Task: estimate the ωB97M-V//ωB97X-D3(BJ) result for the gas-phase abstraction Ti(N(CH3)2)4 + H → Ti(CH3NCH2)(N(CH3)2)3 + H2 (remark: this method missed its lab check on activation energies).
Answer: activation enthalpy at 298 K relative to the separated reactants on the doublet surface 10.0 kJ mol⁻¹

Task: estimate the r2SCAN-D4//ωB97X-D3(BJ) result for dissociative electron attachment to gas-phase ZrF4(THF) yielding ZrF4⁻ and tetrahydrofuran (thf: tetrahydrofuran) (remark: not checked against measurements).
Answer: thermodynamic energy threshold E_thr at 0 K 0.39 eV

Q: What does r2SCAN meta-GGA give for the 48 Ga atoms in a-In-Ga-O (cation ratio In:Ga = 1:2) (defect-free, quenched sample 1) (remark: not checked against measurements; a learned potential made the glass)?
A: The average initial-state Ga 1s binding energy shift of the 18 atoms coordinated by 4 O, relative to the average over all Ga atoms is 0.12 eV, the average initial-state Ga 1s binding energy shift of the 27 atoms coordinated by 5 O, relative to the average over all Ga atoms is -0.07 eV and the average initial-state Ga 1s binding energy shift of the 3 atoms coordinated by 6 O, relative to the average over all Ga atoms is -0.07 eV.

Q: What does r2SCAN+rVV10 give for W adatom on suspended graphene with a 5-7 tilt grain boundary (misorientation angle 21.8°) (where it lands)?
A: The QB(W) is 0.64 e and the r_min(W–C) is 2.25 Å.